Calculated properties

* Ni2B (I4/mcm), Ni-site Cu, 1 in 16: GGA-PBEsol (remark: doubtful: it includes the strain energy of another functional's geometry) substitution energy E_sub 0.59 eV
* Al4P3Sb (P1), P-site Ge (site 2 of 3), 1 in 12: r²SCAN substitution energy E_sub 2.14 eV
* SrCuNiAs2 (I-4m2), Bi substituting for As, 1 in 10: GGA-PBEsol substitution energy E_sub 0.96 eV
* Li4NH (C2/c), N-site C, 1 in 4: GGA-PBE (remark: doubtful: it includes the strain energy of another functional's geometry) substitution energy E_sub 3.65 eV
* Al4N3P (Pm), N-site O (site 1 of 3), under +1.5% of biaxial strain in the (001) plane (on the ordered crystal's own axes), 1 in 12: GGA-PBE substitution energy E_sub -0.91 eV
* PtS2 (P-3m1), P substituting for S, under -0.8% of biaxial strain in the (0001) plane, 1 in 18: GGA-PBEsol (remark: doubtful: it includes the strain energy of another functional's geometry) substitution energy E_sub 0.23 eV
* rock-salt TiN (Fm-3m), N-site As, 1 in 16: PET-OMAD-S (machine-learned potential) substitution energy E_sub 5.57 eV
* Ti2C (I4_1/amd), C-site N, 1 in 8: GGA-PBE (remark: doubtful: it includes the strain energy of another functional's geometry) substitution energy E_sub -1.83 eV
* SiGe (P-1), Si-site P (next to 1 Ge and 3 Si), 1 in 16: GGA-PBE (remark: doubtful: it includes the strain energy of another functional's geometry) substitution energy E_sub 0.46 eV
* Pt4SSe7, Pt-site Sb (site 1 of 3) in a sheet, 1 in 8: r2SCAN+rVV10 (remark: doubtful: it includes the strain energy of another functional's geometry) substitution energy E_sub 0.91 eV
* Mo3NbSe8 (Pmm2), Se-site Cl (site 3 of 4), 1 in 16: PBE+D3(BJ) substitution energy E_sub 0.21 eV
* AlGa3As4 (P-4m2), Ga-site Hg (site 2 of 2), under +1% of biaxial strain in the (001) plane, 1 in 12: GGA-PBEsol substitution energy E_sub 1.43 eV
* Zn2SSe (P-4m2), Zn-site Cd (next to 4 S), 1 in 16: vdW-DF2 (remark: doubtful: it includes the strain energy of another functional's geometry) substitution energy E_sub 0.32 eV
* SnSi5C6 (P31m), Si-site Al (site 2 of 2), 1 in 15: GGA-PBE substitution energy E_sub 1.29 eV
* K5Te3 (P-1), P substituting for Te (10-fold site), 1 in 12: GGA-PBE (remark: doubtful) substitution energy E_sub 2.67 eV
* Sc3B5As8 (Pm), As-site C (site 8 of 8), 1 in 16: GGA-PBE (remark: doubtful: it includes the strain energy of another functional's geometry) substitution energy E_sub 1.76 eV